monoclinic ZrO2 (P21/c), Nb on Zr's site next to Y on Zr's site, charge +1, spin 1/2, about C1 symmetry, nucleus: Zr with 7 O at 2.07 to 2.19 Å, 2.19 Å from the atom with the most spin by HSE06 hybrid DFT (remark: the isotropic part lacks core polarization) -> ⁹¹Zr anisotropic hyperfine coupling constant b (A∥ = a + 2b) 0.57 MHz
ordered Hf$_{0.5}$Zr$_{0.5}$O$_2$ (Pc), Ag$_{\mathrm{Hf}}$, polar orthorhombic phase, Hf and Zr in alternate (001) planes, charge 0, spin 1/2, about C1 symmetry, nucleus: Zr with 7 O at 2.09 to 2.26 Å, 2.09 Å from the atom with the most spin by r2SCAN on HSE06 geometries (remark: hardly checked against measurements for such a metal; the isotropic part lacks core polarization; in a test radical the isotropic part was over 25% off the all-electron value) -> ⁹¹Zr anisotropic hyperfine coupling constant b (A∥ = a + 2b) -0.74 MHz